When nitrogen vacancy near the Al₂O₃/GaN(0001) interface (6.2 Å into the GaN from interface 2 (N-face (000-1) GaN against Al₂O₃), site bonded to 4 Ga) is calculated with HISS (remark: one site in one model; the same calculation in HSE06 missed its lab check), the transition level above valence band of GaN (+3/+1) is 0.79 eV, the transition level above valence band of GaN (+1/0) is 3.52 eV and the transition level above valence band of GaN (0/-1) is 3.61 eV.
When an O vacancy near the interface of SiO2 on the polar faces of GaN (5.9 Å into the amorphous SiO2 from interface 2, the N face, (000-1), of GaN against SiO2, at a site bonded to 2 Si) is calculated with HISS (remark: one site in one model; includes a wider rearrangement of the stack; not converged with the cell's size; the same calculation in HSE06 missed its lab check), the transition level above valence band of GaN (+2/0) is 2.65 eV.